{"compound": "ErCoGa5", "space_group": "P4/mmm", "system": "V_Ga⁰ (12-fold site), 28-atom supercell", "method": "GGA-PBEsol", "mean outward NN displacement Δr around the defect [Å]": -0.021, "maximum host-atom displacement [Å]": 0.037}
{"compound": "BeZn3S2Se2", "space_group": "R3m", "system": "(11-20) surface, 5.7 Å thick film", "method": "SG4", "ionization potential [eV]": 5.85}